the gas-phase reaction Mg(dmae)2 → Mg(dmae) + dmae, dmae: 2-dimethylaminoethoxo by a collision-limit estimate on r²SCAN-D4//PBE0-D3(BJ) (remark: not checked against measurements) => log10 of an upper bound on the high-pressure rate constant in s⁻¹ (200 °C) -27.3, log10 of an upper bound on the high-pressure rate constant in s⁻¹ (300 °C) -18.8, log10 of an upper bound on the high-pressure rate constant in s⁻¹ (400 °C) -12.8
gas-phase reaction Sc(OH)3 → Sc(OH)2 + OH by a collision-limit estimate on ωB97M(2)//PBE0-D3(BJ) (remark: not checked against measurements) => log10 of an upper bound on the high-pressure rate constant in s⁻¹ (200 °C) -40.4, log10 of an upper bound on the high-pressure rate constant in s⁻¹ (300 °C) -30.4, log10 of an upper bound on the high-pressure rate constant in s⁻¹ (400 °C) -23.3